Task: estimate the DFT-LDA result for dhcp Ag (remark: doubtful: it includes the strain energy of another functional's geometry).
Answer: energy relative to bcc -30.88 meV/atom

Q: What does WC give for Mo in Fm-3m (remark: doubtful: it includes the strain energy of another functional's geometry)?
A: The energy relative to bcc is 435.1 meV/atom.

Q: What does CHGNet 0.3.0 (machine-learned potential) give for hexagonal close-packed Ni?
A: The energy relative to bcc is -73.94 meV/atom.

Task: estimate the DFT (PBE) result for ε-Fe (remark: doubtful: it includes the strain energy of another functional's geometry).
Answer: energy relative to bcc 60.81 meV/atom

Task: estimate the MACE-MPA-0 (machine-learned potential) result for hcp Cu in P6_3/mmc.
Answer: energy relative to bcc -30.88 meV/atom

Q: What does r2SCAN meta-GGA give for α-Co in P6_3/mmc (remark: doubtful: it includes the strain energy of another functional's geometry)?
A: The energy relative to bcc is 30.81 meV/atom.

Task: estimate the WC result for Ta in Fm-3m (remark: doubtful: it includes the strain energy of another functional's geometry).
Answer: energy relative to bcc 263.9 meV/atom

Q: What does WC give for Nb in Fm-3m (remark: doubtful: it includes the strain energy of another functional's geometry)?
A: The energy relative to bcc is 348.5 meV/atom.

Q: What does DFT (PBEsol) give for hexagonal In in P6_3/mmc (initial symmetry P63/mmc)?
A: The energy relative to bcc is -9.97 meV/atom.

Task: estimate the EAM (force field) result for orthorhombic Zr in Ibam (remark: doubtful: it relaxed to a cell whose proportions differ from the given one's by over 8%).
Answer: energy relative to bcc -16.38 meV/atom

Task: estimate the MACE-MPA-0 (machine-learned potential) result for Sm-type Li.
Answer: energy relative to bcc 2.77 meV/atom